Calculated properties

Compound; Space group; Case; Theory; Remark; Density of states within about 0.4 eV of the Fermi level [states/eV per atom]; Spin polarisation near the Fermi level [%]; Net spin moment of the cell [μB]; Largest spin moment on one atom [μB]
NiCo2O4; Imma; Mn-for-Co substitution (MnCo) (6-fold site), 1 of 8 replaced; DFT (PBEsol); doubtful; 0.489; -73.35; 10; 2.439